{"formula": "As₂MnO₇Zn", "sg": "P2₁/c", "xc": "r²SCAN+U", "V/N [Å^3/atom]": 12}